Simulation summary

| Formula | Symmetry | Case | Theory | Remark | γ_surf [J/m^2] |
|---|---|---|---|---|---|
| CaTiO3 | R-3 | (01-12) surface | r²SCAN+rVV10 | - | 1.12 |
| Hf1 Si24 Ta11(10-1) | C2, monoclinic | - | r²SCAN | - | 2.37 |
| In1 Nb1 Rh2(110) | Fm-3m, cubic | - | r²SCAN+rVV10 | - | 1.68 |
| Sc5Cu2 | C2/c | (310) surface | r²SCAN | - | 1.46 |
| Ag1 K1 O6 P2(010) | P21/c, monoclinic | - | r²SCAN | - | 0.34 |
| Co1 Ge4 Ni3(011) | Pm, monoclinic | - | r²SCAN | - | 1.47 |
| Cs2PbBr6 | Fm-3m | (311) surface | r²SCAN+rVV10 | may be polar | 0.27 |
| B4 C16 Ir1 N16 Zn1(112) | C2/m, monoclinic | - | r²SCAN+rVV10 | - | 0.25 |
| Fe4 Ni1(117) | Fmmm, orthorhombic | - | r²SCAN | - | 2.51 |
| 9R-barium ruthenate(10-11) | - | - | r²SCAN | - | 0.84 |
| As1 Te1(311) | Fm-3m, cubic | - | r²SCAN | - | 0.27 |
| Ir6 O19 Sr4(100) | I23, cubic | - | r²SCAN | - | 1.03 |
| K3SbTe3 | P213 | (100) surface | r²SCAN+rVV10 | - | 0.26 |
| silver copper sulfide(210) | Pnma, orthorhombic | - | r²SCAN | - | 0.33 |
| TiSn15S32 | R-3m | (01-12) surface | r²SCAN | - | 0.42 |
| LiSiF5 | P-1 | (11-2) surface | r²SCAN+rVV10 | - | 0.49 |
| telluronevskite (Bi3TeSe2) | P-3m1, trigonal | (0001) surface | r²SCAN+rVV10 | - | 0.15 |
| Al1 Co2 Ge1(110) | Fm-3m, cubic | - | r²SCAN | - | 1.59 |
| AgAlSeS | Cc | (20-1) surface | r²SCAN+rVV10 | - | 0.62 |
| La2 O4 Zn1(210) | Pnma, orthorhombic | - | r²SCAN | - | 0.67 |
| Cu2ZnSnTeSe3 | P1 | (1-11) surface | r²SCAN+rVV10 | may be polar | 0.54 |
| lithium boron nitride(12-2) | P21/c, monoclinic | - | r²SCAN | - | 0.75 |
| lutetium dodecaboride(331) | Fm-3m, cubic | - | r²SCAN+rVV10 | - | 3.11 |
| Mg15 Mo1 O48 Si16(110) | Cm, monoclinic | - | r²SCAN | may be polar | 1.12 |
| Hf1 O5 Y2(100) | Cmcm, orthorhombic | - | r²SCAN | - | 0.97 |
| Ge2 Se1 Te1(10-17) | R-3m, rhombohedral | - | r²SCAN+rVV10 | perhaps lowered by a distortion | 0.36 |
| Al1 C1 Y1(130) | Cmcm, orthorhombic | - | r²SCAN | - | 1.36 |
| TiMoTc | Cmcm | (101) surface | r²SCAN+rVV10 | - | 3.42 |
| C1 O2 Ti6(10-10) | P-31m, trigonal | - | GGA-PBEsol | - | 2.13 |
| Ti2SiC MAX phase(20-21) | - | - | GGA-PBEsol | - | 2.29 |
| C4 O3 Zr8(01-15) | R-3m, rhombohedral | - | r²SCAN | - | 1.87 |
| palladium silicide(213) | I4/mmm, tetragonal | - | r²SCAN | - | 1.23 |